Computed values

r2SCAN+rVV10 gives Ir(100) slab, initially bare, with Cl surface coverage of 10.2 atoms per square nanometre (A = 1.18 nm² per surface cell) (remark: from a provisional projection) a mean Cl-Ir ICOHP (added Cl bonded to 2 Ir) of -2.56 eV and a mean Cl-Ir bond order ICOBI (added Cl bonded to 2 Ir) of 0.36.